First-principles data

r2SCAN on HSE06 geometries predicts that the (Zr_Hf + In_Hf) complex in baddeleyite-type HfO₂ (charge +1, spin 1, about C1 symmetry, nucleus: O with 2 Hf at 2.07 to 2.11 Å and 1 O at 2.32 Å, 2.98 Å from the atom with the most spin) has an oxygen-17 quadrupole coupling constant (QCC) of -10.0 MHz and a ∫(ρ↑ − ρ↓) dV over the atom's Voronoi cell of 0.566 electrons.

HSE06 gives the (N_O + Cl_O) complex in monoclinic ZrO₂ (charge -1, spin 1/2, on the O site with 4 Zr at a mean 2.21 Å and the O site with 3 Zr at a mean 2.09 Å, about C1 symmetry, nucleus: O with 4 Zr at 2.15 to 2.28 Å, 3.75 Å from the atom with the most spin) (remark: the sign means little, as η is near 1) an oxygen-17 quadrupole coupling constant (QCC) of -0.48 MHz and an asymmetry of the EFG tensor of 0.90.

r2SCAN on HSE06 geometries gives Mg on Al's site next to interstitial Cu in alpha-Al2O3 (R-3c) (charge -1, spin 1/2, about C3 symmetry, nucleus: O with 4 Al at 1.92 to 2.05 Å and 1 Cu at 2.18 Å, 3.9 Å from the atom with the most spin, mean of 3 alike) (remark: this charge is never the stable one) an oxygen-17 quadrupole coupling constant (QCC) of 1.72 MHz and a ∫(ρ↑ − ρ↓) dV over the atom's Voronoi cell of 0.005 electrons.